Computed values

Task: estimate the r2SCAN ΔSCF result for a Zn atom (neighbours O at 1.92, 1.97 and 2.00 Å; H at 1.65 Å; nearest metal Zn at 2.78 Å; 1.65 Å from the defect) at an O vacancy holding two H (charge 0; as two H on metals; the missing O was bonded to 1 Ga and 2 Zn; nearest metals Ga at 1.8 Å, Zn at 2.0 Å, Zn at 2.8 Å, In at 2.9 Å and Ga at 3.7 Å) in low-density amorphous InGaZnO4 (4.75 g/cm³) (remark: not checked against measurements; a learned potential made the glass).
Answer: Zn 2p core-level shift (CLS) from the mean Zn binding energy in the pristine film 0.17 eV

Q: What does ωB97X-D3(BJ) give for the transition state of the gas-phase ligand metathesis of Nb(CH3O)5 with SiH2Cl2 yielding Nb(CH3O)4Cl and SiH2ClOCH3 (step 2 of the 2-step singlet mechanism)?
A: The Nb-O bond length (bond that breaks during the reaction) is 2.19 Å, the Mayer bond order of the Nb–O bond broken in the reaction is 0.30, the Si-Cl bond length (bond that breaks during the reaction) is 2.27 Å, the Mayer bond order of the Si–Cl bond broken in the reaction is 0.72, the Nb–Cl separation for the bond created by the reaction is 2.61 Å and the Mayer bond order (MBO) of the Nb–Cl bond created during the reaction is 0.51.

Q: What does transition-state theory on rev-vdW-DF2//r2SCAN+rVV10 give for MoO2Cl2 adsorbed on a full inhibitor layer of aniline (bound by aniline → C6H6N* + ½ H2; 1.9 per nm²) on bare Ru(0001) (1.57 nm² cell, gas at 10 Pa) (remark: not checked against measurements; with estimated vibrations)?
A: The lg θ_eq for molecular adsorption at 400 °C, with no reactions considered is 0.0.

Task: estimate the ωB97M-V without VV10//ωB97X-D3(BJ) result for gaseous Ge(OEt)3 (name: triethoxogermanium) (remark: not checked against measurements).
Answer: isotropic static electronic polarizability 18.1 Å^3